Computed values

interstitial H near the interface of nitrided SiO2 on Si(110), depth of 0.5 Å in amorphous SiO2 from interface 1, 1 N neighbor(s) in charge state +1, 1 Si neighbor(s) in charge state -1 by HISS (remark: one site in one model; one charge is only metastable; the same calculation in HSE06 missed its lab check) → thermodynamic charge-state transition energy (+1/-1) from the top of the silicon valence band 1.55 eV